DFT results

| formula | symmetry | method | bulk modulus K [GPa] |
|---|---|---|---|
| HfZr2GeO8 | Cmmm | DFT-PBEsol | 217 |
| Y2CI2 | P-3m1 | rev-vdW-DF2 | 37 |
| TaRhAl5 | P4/mmm | DFT-PBEsol | 136 |
| Al4NP2As | Pmm2 | DFT-PBEsol | 97 |